Simulation summary

harmonic transition-state theory on optB88-vdW//rev-vdW-DF2 run on elementary step COOH* → CO* + OH* on Al-terminated γ-phase TiAl(110) (remark: the same calculation in rev-vdW-DF2 missed its lab check on barriers) finished: log10 kf(200 °C) in s⁻¹ = 13.0, log10 kf(300 °C) in s⁻¹ = 13.0, log10 kf(400 °C) in s⁻¹ = 13.0, log10 of the reverse rate constant in s⁻¹ at 300 °C, per site at unit coverages = -0.4
harmonic transition-state theory on r2SCAN+rVV10//rev-vdW-DF2 run on Si3H8* dissociation into SiH3SiH2* + SiH3* on the silicon-terminated (210) surface of TiSi (b < c < a setting) (remark: the same calculation in rev-vdW-DF2 missed its lab check on barriers; an adsorbate has partly split; it probably has a faster way to split) finished: log10 kf(200 °C) in s⁻¹ = 10.8, log10 kf(300 °C) in s⁻¹ = 11.2, log10 kf(400 °C) in s⁻¹ = 11.4
harmonic transition-state theory on RPBE//rev-vdW-DF2 run on reaction TiCpCl2* → TiCpCl* + Cl* on Al-terminated Al3Ti(110) finished: log10 kf(200 °C) in s⁻¹ = 10.3, log10 kf(300 °C) in s⁻¹ = 10.7, log10 kf(400 °C) in s⁻¹ = 11.1, log10 of the reverse rate constant in s⁻¹ at 300 °C, per site at unit coverages = 11.3
harmonic transition-state theory on RPBE//rev-vdW-DF2 run on SiHI2(a) → SiHI(a) + I(a) on CoSi(100)-Co/Si finished: log10 kf(200 °C) in s⁻¹ = 11.7, log10 kf(300 °C) in s⁻¹ = 11.9, log10 kf(400 °C) in s⁻¹ = 12.0
harmonic transition-state theory on r2SCAN+rVV10//rev-vdW-DF2 run on the reaction CH3C(CH)OH* → CH3C(C)OH* + H* on Ir(211) (remark: the same calculation in rev-vdW-DF2 missed its lab check on barriers) finished: log10 kf(200 °C) in s⁻¹ = 6.6, log10 kf(300 °C) in s⁻¹ = 7.7, log10 kf(400 °C) in s⁻¹ = 8.4, log10 of the reverse rate constant in s⁻¹ at 300 °C, per site at unit coverages = 3.5
harmonic transition-state theory on rev-vdW-DF2 run on reaction Ru(EtCp)2* + O* → Ru(EtCp)* + cyclo[C(CH2CH3)(O)CHCHCHCH]* on Ru(0001) (remark: this method missed its lab check on barriers; the path may rise further; only an estimate, as no saddle converged) finished: log10 of the forward rate constant in s⁻¹ at 200 °C, per site at unit coverages = 1.4, log10 of the forward rate constant in s⁻¹ at 300 °C, per site at unit coverages = 3.3, log10 of the forward rate constant in s⁻¹ at 400 °C, per site at unit coverages = 4.7, log10 of the reverse rate constant in s⁻¹ at 300 °C, per site at unit coverages = -3.6
harmonic transition-state theory on RPBE//rev-vdW-DF2 run on reaction Cu(acac)2* → Cu(CH3C(O)CHC(CH2)O)(acac)* + H* on Al-terminated θ-CuAl2(001) precovered with 15.9 Al per nm², 1.83 nm² cell, acac: acetylacetonate (remark: a bond is so stretched that an adsorbate may be little more than its pieces; an adsorbed state may be short-lived; it may split as it lands; may be too fast, as any rise to the separated fragments isn't counted) finished: log10 kf(200 °C) in s⁻¹ = -2.2, log10 kf(300 °C) in s⁻¹ = 0.3, log10 kf(400 °C) in s⁻¹ = 2.0
harmonic transition-state theory on RPBE//rev-vdW-DF2 run on CH3C(C)OH* dissociation to CH2C(C)OH* + H* at the (111) surface of copper finished: log10 kf(200 °C) in s⁻¹ = -6.6, log10 kf(300 °C) in s⁻¹ = -3.3, log10 kf(400 °C) in s⁻¹ = -0.9, log10 of the reverse rate constant in s⁻¹ at 300 °C, per site at unit coverages = 5.3
harmonic transition-state theory on optB88-vdW//rev-vdW-DF2 run on CH2N* dissociation to HCN* + H* at the (321) surface of molybdenum (remark: the same calculation in rev-vdW-DF2 missed its lab check on barriers) finished: log10 kf(200 °C) in s⁻¹ = 7.1, log10 kf(300 °C) in s⁻¹ = 8.2, log10 kf(400 °C) in s⁻¹ = 9.0, log10 of the reverse rate constant in s⁻¹ at 300 °C, per site at unit coverages = 3.6
harmonic transition-state theory on rev-vdW-DF2 run on reaction tmm* → CH2C(CH)CH2* + H* on Si-terminated tetragonal WSi2(112), tmm: trimethylenemethane (remark: this method missed its lab check on barriers) finished: log10 kf(200 °C) in s⁻¹ = 0.7, log10 kf(300 °C) in s⁻¹ = 2.9, log10 kf(400 °C) in s⁻¹ = 4.4, log10 of the reverse rate constant in s⁻¹ at 300 °C, per site at unit coverages = 3.7
harmonic transition-state theory on r2SCAN+rVV10//rev-vdW-DF2 run on surface decomposition of CH3N(CH3)CHCH(CH3)O* to CH3N(CH2)CHCH(CH3)O* + H* on the Si termination of NiSi2(111) (remark: the same calculation in rev-vdW-DF2 missed its lab check on barriers; no saddle was found on the path) finished: log10 kf(200 °C) in s⁻¹ = 5.4, log10 kf(300 °C) in s⁻¹ = 6.8, log10 kf(400 °C) in s⁻¹ = 7.8, log10 of the reverse rate constant in s⁻¹ at 300 °C, per site at unit coverages = 2.9
harmonic transition-state theory on RPBE//rev-vdW-DF2 run on Al(CH2CHCH2)(CH3)* → Al(CH3)* + CH2CHCH2* on Al/Co-terminated CoAl(110) finished: log10 kf(200 °C) in s⁻¹ = 11.5, log10 kf(300 °C) in s⁻¹ = 11.8, log10 kf(400 °C) in s⁻¹ = 12.0, log10 of the reverse rate constant in s⁻¹ at 300 °C, per site at unit coverages = 8.2
harmonic transition-state theory on optB88-vdW//rev-vdW-DF2 run on the reaction CCCC* → 2 C2* on Si-terminated TaSi2(10-12) (remark: the same calculation in rev-vdW-DF2 missed its lab check on barriers) finished: log10 kf(200 °C) in s⁻¹ = -0.9, log10 kf(300 °C) in s⁻¹ = 1.7, log10 kf(400 °C) in s⁻¹ = 3.5, log10 of the reverse rate constant in s⁻¹ at 300 °C, per site at unit coverages = 8.6
harmonic transition-state theory on r2SCAN+rVV10//rev-vdW-DF2 run on surface decomposition of SiI3* to SiI2* + I* on the Si termination of Mo3Si(110) (remark: the same calculation in rev-vdW-DF2 missed its lab check on barriers) finished: log10 kf(200 °C) in s⁻¹ = 10.8, log10 kf(300 °C) in s⁻¹ = 11.2, log10 kf(400 °C) in s⁻¹ = 11.4, log10 of the reverse rate constant in s⁻¹ at 300 °C, per site at unit coverages = 10.3
harmonic transition-state theory on rev-vdW-DF2 run on the reaction AlH(CH3)2Cl* → AlH(CH3)2* + Cl* on Al/Sc-terminated Al3Sc(111) (remark: this method missed its lab check on barriers; no saddle, as the path falls straight to the products) finished: log10 kf(200 °C) in s⁻¹ = 10.5, log10 kf(300 °C) in s⁻¹ = 10.7, log10 kf(400 °C) in s⁻¹ = 10.9, log10 of the reverse rate constant in s⁻¹ at 300 °C, per site at unit coverages = 9.7
harmonic transition-state theory on optB88-vdW//rev-vdW-DF2 run on the reaction Mo(HF)(NH)F* → Mo(NH)F* + HF* on Mo/N-terminated β-Mo2N(001) (remark: the same calculation in rev-vdW-DF2 missed its lab check on barriers) finished: log10 kf(200 °C) in s⁻¹ = 11.3, log10 kf(300 °C) in s⁻¹ = 11.7, log10 kf(400 °C) in s⁻¹ = 12.0, log10 of the reverse rate constant in s⁻¹ at 300 °C, per site at unit coverages = 10.7
harmonic transition-state theory on rev-vdW-DF2 run on the reaction Co(PF3)3* → Co(PF3)2* + PF3* on Si-terminated CoSi2(111) (remark: this method missed its lab check on barriers; no saddle, as the path falls straight to the products) finished: log10 kf(200 °C) in s⁻¹ = 9.6, log10 kf(300 °C) in s⁻¹ = 10.1, log10 kf(400 °C) in s⁻¹ = 10.4, log10 of the reverse rate constant in s⁻¹ at 300 °C, per site at unit coverages = 1.0
harmonic transition-state theory on r2SCAN+rVV10//rev-vdW-DF2 run on HN(CH3)2(a) → N(CH3)2(a) + H(a) on IrAl(110)-Al/Ir (remark: the same calculation in rev-vdW-DF2 missed its lab check on barriers) finished: log10 kf(200 °C) in s⁻¹ = 4.2, log10 kf(300 °C) in s⁻¹ = 5.7, log10 kf(400 °C) in s⁻¹ = 6.8, log10 of the reverse rate constant in s⁻¹ at 300 °C, per site at unit coverages = 4.2, log10 γ at 300 °C, γ = reaction probability per gas-surface collision = -0.6
harmonic transition-state theory on optB88-vdW//rev-vdW-DF2 run on reaction cyclo[CH2CH2CHCHCH]* → CpH* + H* on Si/Ti-terminated C54-TiSi2(131) (axes a < b < c) (remark: the same calculation in rev-vdW-DF2 missed its lab check on barriers) finished: log10 kf(200 °C) in s⁻¹ = 8.9, log10 kf(300 °C) in s⁻¹ = 9.6, log10 kf(400 °C) in s⁻¹ = 10.2, log10 of the reverse rate constant in s⁻¹ at 300 °C, per site at unit coverages = 9.7
harmonic transition-state theory on rev-vdW-DF2 run on surface decomposition of RuO(OH)* to RuO2* + H* on the Al termination of RuAl(100) (remark: this method missed its lab check on barriers) finished: log10 kf(200 °C) in s⁻¹ = 3.6, log10 kf(300 °C) in s⁻¹ = 5.2, log10 kf(400 °C) in s⁻¹ = 6.3, log10 of the reverse rate constant in s⁻¹ at 300 °C, per site at unit coverages = 4.9
harmonic transition-state theory on optB88-vdW//rev-vdW-DF2 run on CH2CNHC* dissociation to CH2CNC* + H* at the (111) surface of rhodium (remark: the same calculation in rev-vdW-DF2 missed its lab check on barriers) finished: log10 kf(200 °C) in s⁻¹ = 0.5, log10 kf(300 °C) in s⁻¹ = 2.7, log10 kf(400 °C) in s⁻¹ = 4.3, log10 of the reverse rate constant in s⁻¹ at 300 °C, per site at unit coverages = 1.4
harmonic transition-state theory on rev-vdW-DF2 run on SiI2CH2CHCH2* → CH2CHCH2* + SiI2* step on the Si-terminated IrSi(011) surface, indexed with b < a < c (remark: this method missed its lab check on barriers) finished: log10 kf(200 °C) in s⁻¹ = 0.6, log10 kf(300 °C) in s⁻¹ = 2.9, log10 kf(400 °C) in s⁻¹ = 4.6, log10 of the reverse rate constant in s⁻¹ at 300 °C, per site at unit coverages = -0.6
harmonic transition-state theory on optB88-vdW//rev-vdW-DF2 run on CH3NC(CH3)NCH(a) → CH3NC(CH3)NC(a) + H(a) on NiAl(110)-Al/Ni (remark: the same calculation in rev-vdW-DF2 missed its lab check on barriers) finished: log10 kf(200 °C) in s⁻¹ = 4.5, log10 kf(300 °C) in s⁻¹ = 6.0, log10 kf(400 °C) in s⁻¹ = 7.1, log10 of the reverse rate constant in s⁻¹ at 300 °C, per site at unit coverages = 6.6
harmonic transition-state theory on r2SCAN+rVV10//rev-vdW-DF2 run on reaction Ni(CH2CHCH2)(Cp)* → Ni(CH2CHCH)(Cp)* + H* on Ni-terminated δ-Ni2Si(100) (axes b < a < c) (remark: the same calculation in rev-vdW-DF2 missed its lab check on barriers) finished: log10 kf(200 °C) in s⁻¹ = 9.6, log10 kf(300 °C) in s⁻¹ = 10.1, log10 kf(400 °C) in s⁻¹ = 10.5, log10 of the reverse rate constant in s⁻¹ at 300 °C, per site at unit coverages = 10.1, log10 γ at 300 °C, γ = reaction probability per gas-surface collision = 0.0